Calculated properties

[r2SCAN] B3PAsSb [Imm2]: density = 5.013 g/cm³, mean distance to the nearest neighbour = 2.071 Å, lattice constant a = 3.427 Å, lattice constant b = 3.430 Å, lattice constant c = 14.66 Å, mean distance from the B site to its 4 nearest neighbours = 2.108 Å
[r²SCAN+rVV10] CaBi2O6 [P-31m], -1% biaxial strain in the (0001) plane: calculated smallest direct gap = 2.216 eV
[r2SCAN] Pb2ZnSe3 [Cc]: hole mass (harmonic mean over directions) = 0.544 m_e
[rVV10] ordered MoS0.25Te1.75 [P3m1], -3% [0001] uniaxial strain: lowest optical phonon at the zone centre (negative if imaginary) = 18.21 cm⁻¹
[HSE06] MgMnC2O6 [R-3], -1.5% (10-10) biaxial strain, out-of-plane dimension fixed (remark: without LO-TO splitting): highest zone-center phonon frequency = 1501 cm-1
[PBEsol] Th2N2Se [P-3m1], -2% [1-100] uniaxial strain: volume = 19.6 Å³/atom
[PET-MAD-S 1.6+D3(BJ) (machine-learned potential)] Sc2CF2 [R-3m], +2.25% (0001) biaxial strain, out-of-plane dimension fixed (remark: without LO-TO splitting): highest zone-center phonon frequency = 652 cm-1
[HISS] MgY2ScO [P4/mmm] (remark: doubtful: it relaxed to a cell whose proportions differ from the given one's by over 8%): lowest optical phonon at the zone centre (negative if imaginary) = 108.7 cm⁻¹